TaNbN2 (P-6) was studied in PET-OMAD-S (machine-learned potential), where its polycrystalline shear modulus in the Voigt-Reuss-Hill approximation equals 166.2 GPa, its VRH-averaged elastic modulus E equals 416.2 GPa, its elastic stiffness constant C11 equals 463.8 GPa, its elastic stiffness constant C12 equals 205.4 GPa, its elastic stiffness constant C13 equals 148.7 GPa and its elastic stiffness constant C33 equals 590.7 GPa. In the lab, TlBr (Pm-3m) shows a shear modulus of 8.9 GPa and a Young's modulus of 24 GPa. Within AM05, rock-salt TlBr (Fm-3m) is found to have a polycrystalline shear modulus in the Voigt-Reuss-Hill approximation of 8.31 GPa, a VRH-averaged elastic modulus E of 22.17 GPa, an elastic stiffness constant C11 of 49.76 GPa, an elastic stiffness constant C12 of 8.43 GPa and an elastic stiffness constant C44 of 4.03 GPa. Within MACE-MPA-0 (machine-learned potential), ordered Ta0.125Nb0.875C (P2/m) is found to have a polycrystalline shear modulus in the Voigt-Reuss-Hill approximation of 181.9 GPa and a VRH-averaged elastic modulus E of 463.3 GPa. Within PET-OMat-S (machine-learned potential), TaNbCN (P3m1) is found to have a polycrystalline shear modulus in the Voigt-Reuss-Hill approximation of 147.8 GPa, a VRH-averaged elastic modulus E of 381.8 GPa, an elastic stiffness constant C11 of 530.8 GPa, an elastic stiffness constant C12 of 194.7 GPa, an elastic stiffness constant C13 of 188.7 GPa and an elastic stiffness constant C33 of 545.4 GPa. Within MACE-MPA-0 (machine-learned potential), Mg2H2SiO5 (Imm2) is found to have a polycrystalline shear modulus in the Voigt-Reuss-Hill approximation of 26.66 GPa, a VRH-averaged elastic modulus E of 70.84 GPa, a Poisson's ratio (Voigt–Reuss–Hill average) of 0.329, a longitudinal sound speed in the polycrystalline material of 6.907 km/s, an isotropic aggregate VS of 3.490 km/s and an elastic Debye temperature θD of 508.2 K. ordered Sc0.5In0.5N (P4/mmm) was studied in DFT (PBEsol), where its polycrystalline shear modulus in the Voigt-Reuss-Hill approximation equals 121.1 GPa, its VRH-averaged elastic modulus E equals 301.0 GPa, its elastic stiffness constant C11 equals 383.8 GPa, its elastic stiffness constant C12 equals 82.47 GPa and its elastic stiffness constant C13 equals 127.8 GPa. Al3As2Sb (Cm) was studied in SevenNet-l3i5 (machine-learned potential), where its polycrystalline shear modulus in the Voigt-Reuss-Hill approximation equals 26.42 GPa, its VRH-averaged elastic modulus E equals 69.09 GPa, its Poisson's ratio (Voigt–Reuss–Hill average) equals 0.308, its Vickers hardness predicted by an empirical model equals 3.989 GPa, its longitudinal sound speed in the polycrystalline material equals 5.040 km/s and its isotropic aggregate VS equals 2.656 km/s. Within SevenNet-l3i5 (machine-learned potential), AgCu2Ge (Pm) is found to have a polycrystalline shear modulus in the Voigt-Reuss-Hill approximation of 17.86 GPa, a VRH-averaged elastic modulus E of 50.55 GPa, a Poisson's ratio (Voigt–Reuss–Hill average) of 0.415, a longitudinal sound speed in the polycrystalline material of 3.763 km/s, an isotropic aggregate VS of 1.433 km/s and an elastic Debye temperature θD of 197.7 K.